{"formula": "Pd₅Sn", "sg": "R32", "xc": "GGA-PBEsol", "electron-phonon resistivity at 300 K [μΩ·cm]": 9.0}
{"formula": "half-Heusler ZrIrAs", "sg": "F-43m", "xc": "SCAN", "volume per atom [Å^3/atom]": 18.6}
{"formula": "ZrSi₂C₃", "sg": "P3m1", "xc": "TASK", "computed band-gap energy [eV]": 1.30}
{"formula": "PtS", "sg": "P4₂/m", "case": "-1.5% equibiaxial strain in (001)", "xc": "DFT-LDA", "ΔE vs. the undeformed cell [meV per atom]": 6.216, "average in-plane stress (tensile positive) [GPa]": -4.063}
{"formula": "NiAl₅", "sg": "C2/m", "xc": "HSE12s", "computed band-gap energy [eV]": 0.00}
{"formula": "Y₃ScC₂S₂", "sg": "P3m1", "xc": "GGA-PBEsol", "volume per atom [Å^3/atom]": 17.6}
{"formula": "BaO", "sg": "P6₃/mmc", "xc": "DFT-LDA", "relative energy vs. the P63mc polymorph [meV per atom]": -46.20}
{"formula": "LaNiGe", "sg": "P6̄m2", "xc": "DFT-LDA", "remark": "doubtful: it includes the strain energy of another functional's geometry", "formation energy [eV/atom]": -0.70}
{"formula": "ordered CaHf₀.₅Zr₀.₅N₂", "sg": "P2/m", "xc": "r²SCAN", "volume per atom [Å^3/atom]": 13.1}
{"formula": "rock-salt InAs", "case": "-2% equibiaxial strain in (001)", "xc": "HSE", "computed band-gap energy [eV]": 0.00, "expt.": "unstrained InAs (phase not stated): band gap 0.36 eV (300 K, thermal band gap)"}
{"formula": "SICl", "sg": "P1", "xc": "SevenNet-l3i5+D3(BJ) (machine-learned potential)", "remark": "without LO-TO splitting", "highest optical phonon frequency at Γ [cm-1]": 434}
{"formula": "Ca₂CuIn", "sg": "P4/mmm", "xc": "rev-vdW-DF2", "remark": "doubtful", "average vF [10⁵ m/s]": 4.635}
{"formula": "Y₃Ir₂Cu", "sg": "P4/mmm", "xc": "GGA-PBEsol", "electron-phonon resistivity at 300 K [μΩ·cm]": 15.5}
{"formula": "delafossite AgAlO2", "sg": "R-3m", "case": "+2.4% biaxial strain in the (10-10) plane, other dimensions held", "xc": "r²SCAN", "average nearest-neighbor distance [Å]": 1.984, "minimum first-shell distance around Ag [Å]": 2.169, "d_max from Ag to its first coordination shell [Å]": 2.169}
{"formula": "K₂Cd₂F₄BrCl", "sg": "I4mm", "xc": "vdW-DF3-opt2", "formation energy [eV/atom]": -2.19}
{"formula": "ZrSnS₄", "sg": "P2/m", "xc": "HISS", "computed band-gap energy [eV]": 1.12}